Calculated properties

[DFT-r2SCAN] CsCrP2S7 (No. 5), at 300 K: frequency at 50% cumulative lattice thermal conductivity for 100 nm grains = 63 cm-1, frequency at 90% cumulative lattice thermal conductivity for 100 nm grains = 253 cm-1
[G0W0 from r2SCAN] chalcopyrite CuAlS2 (No. 122), on the r2SCAN structure: computed energy band gap = 3.32 eV [measured: band gap 3.49 eV (chalcopyrite)]
[r2SCAN + spin-orbit coupling] Fe2Co5SiB2 (No. 127): MAE per unit volume = -0.32 MJ/m³, magnetic anisotropy energy (MAE) = -0.028 meV per magnetic atom
[DFT-r2SCAN] La6PN4 (No. 63): worst-axis ρ_0λ = 232 ×10⁻¹⁶ Ω m²
[DFT-r2SCAN] Ga2SiSe (No. 122): polaron mass for electrons = 0.26 mₑ, polaron-renormalized hole effective mass = 0.45 mₑ
[DFT-r2SCAN] Sr2RhIrO6 (No. 12), 193Ir Mössbauer resonance: Ir quadrupole splitting = 0.47 mm/s, principal EFG component V_zz at the Ir site = 2.63 ×10²¹ V/m², asymmetry parameter of the electric field gradient at Ir = 0.99
[r2SCAN+rVV10] KHg2RhCl8 (No. 2): principal EFG component V_zz at the Hg site = -26.9 ×10²¹ V/m², asymmetry parameter of the electric field gradient at Hg = 0.76
[r2SCAN with HSE06's shift] Ge46In16Se38 glass (remark: a learned potential made the glass; this method failed a lab check: Tauc gap, between like materials): computed optical band gap E_g from the Tauc plot = 0.456 eV
[r2SCAN+rVV10] C11H21AuCl4N2 (No. 36): principal EFG component V_zz at the Au site = 7.94 ×10²¹ V/m², asymmetry parameter of the electric field gradient at Au = 0.06, absolute value of the nuclear quadrupole coupling constant of gold = 105 MHz, highest Au NQR frequency = 52.5 MHz
[DFT-r2SCAN] SrZrNbIr2 (No. 119), 193Ir Mössbauer resonance: Ir quadrupole splitting = -3.90 mm/s, principal EFG component V_zz at the Ir site = -24.8 ×10²¹ V/m², asymmetry parameter of the electric field gradient at Ir = 0.34
[DFT-HSE06] Na2PtSe2 (Cmc21), F on Se's site, site 4a at 0 0.05 0.26: (+/0) defect level above the top of the valence band = 0.71 eV, donor ionization energy (+/0) = 1.12 eV, acceptor ionization energy (0/-) = 0.92 eV, (0/-) defect level below the bottom of the conduction band = 0.91 eV
[r2SCAN+rVV10 shifted to the HSE06 gap] Au2SCl2 (No. 2): α_dir(589 nm) = 51 per μm
[DFT-r2SCAN] La8PtCu2 (No. 12): principal EFG component V_zz at the Pt site = 7.60 ×10²¹ V/m², asymmetry parameter of the electric field gradient at Pt = 0.57
[DFT-r2SCAN] NdP3O9 (No. 20): root-mean-square displacement of Nd along one axis at 298 K = 0.074 Å, root-mean-square displacement of P along one axis at 298 K = 0.085 Å, root-mean-square displacement of O along one axis at 298 K = 0.124 Å
[r2SCAN with HSE06 band edges] Mg4Sb2O9 (No. 165), point defect Fe(Mg), site 4d at 1/3 2/3 0.31, in the growth that favours it most: ΔE_f(q = +3) with the Fermi energy at the VBM = -4.22 eV
[DFT-r2SCAN] cubic Laves phase EuIr2, 193Ir Mössbauer resonance: Ir quadrupole splitting = -3.51 mm/s, principal EFG component V_zz at the Ir site = -22.8 ×10²¹ V/m², asymmetry parameter of the electric field gradient at Ir = 0.00
[r2SCAN with HSE06 band edges] rutile GeO2, point defect Ge(i), in the growth that favours it most (remark: further charges may be stable): ΔE_f(q = +4) with the Fermi energy at the VBM = -4.81 eV, ΔE_f(q = +3) with the Fermi energy at the VBM = -1.90 eV, ΔE_f(q = +2) with the Fermi energy at the VBM = 0.16 eV
[DFT-r2SCAN] Sr5In2As (No. 140): plasma frequency ω_p = 1.65 eV, √⟨v_F²⟩ = 2.58 ×10⁵ m/s, resistivity–mean free path product (ρλ) = 57.0 ×10⁻¹⁶ Ω m², smallest principal plasma frequency = 0.48 eV, maximum plasma energy ħω_p = 1.99 eV, product of resistivity and electron mean free path along the most favourable axis = 40.5 ×10⁻¹⁶ Ω m²
[HSE06 + spin-orbit coupling] LiTcO4·3H2O (No. 186), hole transport (remark: The holes are so heavy that they may hop rather than move in bands, which the calculation assumes): thermopower S with 1e+18 carriers/cm³ at 900 K = 888 uV/K, thermopower S with 1e+19 carriers/cm³ at 900 K = 689 uV/K, thermopower S with 1e+20 carriers/cm³ at 900 K = 490 uV/K, thermopower S with 1e+21 carriers/cm³ at 900 K = 290 uV/K
[r2SCAN with HSE06 band edges] Ba3Nb2O2(PO4)4 (No. 2), point defect Ba(i), in the growth that favours it most (remark: further charges may be stable): ΔE_f(q = +2) with the Fermi energy at the VBM = -4.75 eV, ΔE_f(q = +1) with the Fermi energy at the VBM = -0.82 eV
[r2SCAN + spin-orbit coupling] Mn2Pd5Ga (No. 55): MAE per unit volume = 0.14 MJ/m³, magnetic anisotropy energy (MAE) = 0.052 meV per magnetic atom, magnetic anisotropy field H_K = 0.39 T, magnetic hardness parameter √(K/(μ₀M_s²)) = 0.46, theoretical (BH)_max = 165 kJ/m³
[r2SCAN+rVV10 shifted to the HSE06 gap] C10H10N2NiS8 (P21/c): α_dir(589 nm) = 3.5 per μm
[r2SCAN + spin-orbit coupling] FePd (No. 129): m_L(Fe) with spins along the c direction = 0.056 Bohr magnetons, m_L(Pd) with spins along the c direction = 0.034 Bohr magnetons, orbital moment of Fe for a-axis magnetisation = 0.040 Bohr magnetons
[r2SCAN with HSE06 band edges] Sr4Ta2O9 (No. 176), point defect W(Ta): number of singly occupied orbitals in the -3 charge state = 2